Calculations on N trapped at a vacancy in Re in P63/mmc (N next to 5 Re) with RPBE on rescaled r2SCAN geometries (remark: not checked against measurements) yield a vacancy trapping energy of interstitial nitrogen neglecting zero-point energy (positive when trapping is favorable) of 1.00 eV and a trapping energy of interstitial nitrogen at the vacancy (positive if trapping is favourable, including r2SCAN zero-point energy) of 1.00 eV.